Relaxed structures from a DFT study of interstitial Cr in GaAl3P4 (P-43m)

They can include metastable forms and reference structures, such as a clean host or a free molecule. Learned potentials proposed many of the starting structures, and made any amorphous part.

A periodic cell (Al18CrGa6P24, charge -2, net moment 2 μB), relaxed in DD-RSH-CAM with forces of up to 0.12 eV/Å left:
49
Lattice="-5.4726 -5.4726 5.4726 -5.4726 5.4726 5.4726 -5.4726 0 -10.9453" pbc="T T T"
Al -8.213 0.004 -8.192
P -6.836 1.371 -6.851
Al -8.214 -2.705 -5.479
Ga -10.934 -0.003 -5.478
Ga -5.48 -0.006 -5.474
Al -8.211 2.701 -5.478
P -9.617 -4.058 -4.051
P -6.839 -1.375 -4.1
P -9.578 1.371 -4.099
Al -8.204 0.002 -2.76
Al -10.914 2.773 -2.764
Al -10.977 -2.695 -2.713
Al -2.736 -0.002 -2.741
Al -5.446 2.698 -2.719
P -6.837 -4.094 -1.37
P -9.544 -1.373 -1.387
P -4.1 -1.373 -1.379
P -12.267 1.411 -1.422
P -6.852 1.363 -1.371
P -9.568 4.106 -1.359
Al -8.203 -2.735 -0.003
Cr -13.677 -0.003 -0.005
Ga -10.891 -0.01 -0.003
Ga -5.47 -0.003 -0.004
Ga -0.042 -0.007 -0.006
Al -8.208 2.736 -0.004
P -9.562 -4.108 1.36
P -12.274 -1.41 1.417
P -6.84 -1.374 1.373
P -1.396 -1.369 1.384
P -9.56 1.38 1.381
P -4.089 1.366 1.362
P -6.848 4.102 1.365
Al -5.466 -2.743 2.74
Al -8.205 -0.001 2.734
Al -10.949 2.733 2.728
Al -5.496 2.695 2.712
Al -13.681 0 2.763
P -4.141 4.059 4.046
P -6.857 -4.094 4.088
P -9.565 -1.368 4.1
P -4.107 -1.372 4.088
P -6.856 1.365 4.109
Al -8.206 -2.732 5.472
Ga -10.943 0.001 5.468
Al -8.21 2.74 5.472
P -6.851 -1.357 6.83
P -9.581 1.383 6.832
Al -8.218 0.006 8.18

A periodic cell (Al18CrGa6P24, charge +6), relaxed in DD-RSH-CAM:
49
Lattice="-5.4726 -5.4726 5.4726 -5.4726 5.4726 5.4726 -5.4726 0 -10.9453" pbc="T T T"
P -6.88 -1.357 -9.53
P -6.94 1.353 -6.813
Al -8.246 -2.719 -5.675
Ga -5.283 0.226 -5.671
Al -8.274 2.754 -5.464
P -9.622 1.389 -4.122
P -9.483 -3.987 -3.978
P -6.959 -1.474 -3.987
P -4.144 1.367 -4.026
Al -10.958 2.756 -2.773
Al -11.188 -2.722 -2.747
Cr -8.223 -2.714 -2.725
Al -2.731 0.008 -2.704
Al -8.223 0.217 -2.724
Al -5.494 2.756 -2.68
P -6.968 -3.987 -1.467
P -9.489 -1.476 -1.458
P -12.306 1.369 -1.422
P -4.073 -1.329 -1.311
P -6.826 1.39 -1.325
P -9.611 4.043 -1.331
Ga -5.468 0.011 0.028
Al -8.171 2.755 0.02
Al -8.2 -2.719 0.226
Ga -11.152 0.22 0.212
P -12.311 -1.425 1.356
P -6.814 -1.33 1.415
P -9.507 1.357 1.37
P -4.129 1.389 1.374
P -6.878 4.119 1.405
Al -5.488 -2.737 2.75
Al -13.697 -0.189 2.748
Al -2.801 0.011 2.706
Al -5.487 2.719 2.745
Al -8.171 0.012 2.79
Al -10.731 2.753 2.773
P -6.878 -4.043 4.103
P -9.565 -1.362 4.075
P -4.159 -1.33 4.082
P -6.84 1.39 4.12
Ga -5.734 5.257 5.239
Al -8.253 -2.744 5.495
Ga -5.505 0.012 5.467
Al -8.191 2.726 5.475
Ga -10.704 -0.216 5.724
P -6.898 -1.329 6.81
P -9.571 1.431 6.868
Al -8.241 0.01 8.198
P -9.563 -1.358 9.56

A periodic cell (Al18CrGa6P24, charge +6), relaxed in DD-RSH-CAM with forces of up to 0.15 eV/Å left:
49
Lattice="-5.4726 -5.4726 5.4726 -5.4726 5.4726 5.4726 -5.4726 0 -10.9453" pbc="T T T"
P -6.862 -1.35 -9.524
P -6.919 1.36 -6.812
Al -8.218 -2.736 -5.62
Ga -5.375 0.114 -5.573
Ga -10.939 0.007 -5.47
Al -8.244 2.75 -5.462
P -9.571 -4.08 -4.069
P -6.862 -1.373 -4.075
P -9.616 1.405 -4.107
P -4.128 1.358 -4.037
Al -11.116 -2.729 -2.736
Cr -8.219 -2.708 -2.727
Al -2.73 0.004 -2.694
Al -8.222 0.166 -2.725
Al -10.963 2.744 -2.744
Al -5.487 2.743 -2.717
P -6.882 -4.086 -1.374
P -15.042 -1.354 -1.366
P -9.576 -1.379 -1.369
P -12.312 1.352 -1.408
P -4.083 -1.342 -1.317
P -6.836 1.413 -1.335
P -9.613 4.064 -1.339
Ga -5.493 0.009 -0.015
Al -8.202 2.751 0.013
Ga -11.048 0.099 0.111
Al -8.216 -2.73 0.161
P -12.312 -1.401 1.36
P -6.831 -1.342 1.415
P -9.531 1.364 1.368
P -4.136 1.389 1.392
P -6.889 4.124 1.391
Al -5.484 -2.737 2.745
Al -2.775 0.01 2.72
Al -5.485 2.761 2.741
Al -13.696 -0.147 2.752
Al -8.186 0.013 2.762
Al -10.793 2.737 2.767
P -6.867 -4.065 4.119
P -9.59 -1.35 4.083
P -4.146 -1.343 4.095
P -6.861 1.397 4.127
Ga -5.608 5.369 5.373
Al -8.244 -2.723 5.457
Al -8.2 2.747 5.495
Ga -10.834 -0.098 5.602
P -6.906 -1.35 6.825
P -9.584 1.413 6.862
Al -8.239 0.013 8.19

A periodic cell (Al18CrGa6P24, charge +5, net moment 1 μB), relaxed in DD-RSH-CAM:
49
Lattice="-5.4726 -5.4726 5.4726 -5.4726 5.4726 5.4726 -5.4726 0 -10.9453" pbc="T T T"
P -6.853 -1.361 -9.543
P -6.904 1.347 -6.837
Al -8.214 -2.746 -5.635
Ga -5.362 0.104 -5.599
Ga -10.935 -0.009 -5.481
Al -8.234 2.737 -5.479
P -9.548 -4.094 -4.077
P -6.855 -1.398 -4.086
P -4.126 1.344 -4.06
P -9.596 1.395 -4.129
Al -11.114 -2.741 -2.762
Al -10.949 2.73 -2.766
Cr -8.207 -2.724 -2.741
Al -2.721 -0.007 -2.715
Al -8.209 0.149 -2.739
Al -5.47 2.734 -2.717
P -6.874 -4.094 -1.394
P -15.023 -1.36 -1.387
P -9.562 -1.403 -1.389
P -12.291 1.344 -1.417
P -6.819 1.396 -1.351
P -9.592 4.046 -1.351
P -4.066 -1.347 -1.332
Ga -5.48 -0.008 -0.002
Al -8.176 2.734 0.004
Ga -11.044 0.099 0.112
Al -8.201 -2.745 0.157
P -12.295 -1.422 1.345
P -6.814 -1.357 1.394
P -9.511 1.347 1.362
P -4.105 1.389 1.365
P -6.863 4.112 1.384
Al -5.471 -2.754 2.734
Al -13.679 -0.161 2.734
Al -2.781 -0.007 2.701
Al -5.465 2.724 2.734
Al -8.161 -0.012 2.765
Al -10.777 2.727 2.757
P -6.857 -4.072 4.088
P -9.562 -1.366 4.068
P -4.128 -1.356 4.071
P -6.84 1.391 4.102
Ga -5.618 5.339 5.33
Al -8.229 -2.752 5.462
Al -8.188 2.724 5.472
Ga -10.791 -0.133 5.604
P -6.878 -1.349 6.796
P -9.559 1.4 6.855
Al -8.217 -0.009 8.179

A periodic cell (Al18CrGa6P24, charge +6, net moment 4 μB), relaxed in DD-RSH-CAM:
49
Lattice="-5.4726 -5.4726 5.4726 -5.4726 5.4726 5.4726 -5.4726 0 -10.9453" pbc="T T T"
P -6.854 -1.341 -9.526
P -6.92 1.353 -6.81
Al -8.211 -2.731 -5.616
Ga -5.38 0.105 -5.573
Al -8.253 2.738 -5.47
P -9.567 -4.076 -4.065
P -6.867 -1.386 -4.071
P -9.617 1.397 -4.105
P -4.138 1.359 -4.042
Al -11.124 -2.736 -2.726
Cr -8.221 -2.723 -2.727
Al -2.735 0.011 -2.704
Al -8.221 0.146 -2.725
Al -10.963 2.741 -2.745
Al -5.487 2.736 -2.714
P -6.882 -4.078 -1.38
P -9.577 -1.391 -1.375
P -15.047 -1.343 -1.361
P -12.308 1.356 -1.405
P -4.081 -1.343 -1.323
P -6.842 1.405 -1.335
P -9.602 4.063 -1.339
Ga -5.472 0.005 -0.006
Al -8.195 2.745 0.021
Ga -11.053 0.102 0.114
Al -8.227 -2.729 0.161
P -12.316 -1.409 1.355
P -6.84 -1.346 1.409
P -9.533 1.36 1.366
P -4.145 1.389 1.401
P -6.882 4.135 1.393
Al -5.476 -2.723 2.737
Al -13.694 -0.148 2.746
Al -2.779 0.003 2.723
Al -5.487 2.771 2.744
Al -8.184 0.013 2.76
Al -10.79 2.741 2.757
P -6.879 -4.045 4.114
P -9.597 -1.345 4.083
P -4.139 -1.35 4.1
P -6.853 1.391 4.124
Ga -5.613 5.387 5.362
Al -8.25 -2.714 5.467
Ga -5.484 -0.005 5.466
Al -8.184 2.757 5.488
Ga -10.825 -0.087 5.609
P -6.903 -1.347 6.837
P -9.57 1.424 6.862
Al -8.234 0.015 8.199
